Simulation summary

| formula | symmetry | functional | result |
|---|---|---|---|
| SnCo₆Sc₁₂ | Im3̄, no. 204 | r2SCAN | nearest neighbours (Co–Co) 2.13 Å; nearest neighbours (Sc–Co) 2.46 Å; nearest neighbours (Sc–Sn) 3.21 Å |
| YK₂RbI₆ | R3, no. 146 | r2SCAN+rVV10 | band centre from the valence band top (filled shells, I 5p) -0.85 eV |
| Co₂K₃Cl₂F₅ | Imm2, no. 44 | r2SCAN+U shifted to the HSE06 gap | onset of direct absorption at 1 per μm 5.62 eV; calculated onset above band gap 0.60 eV; onset of direct absorption at 10 per μm 6.67 eV; direct absorption at 589 nm 0.00 per μm; efficiency of an ideal solar cell 0.5 μm thick by direct absorption 0.0 % |
| SnTi₃O₈ | P2, no. 3 | r2SCAN | elastic constant (C46) -6.1 GPa |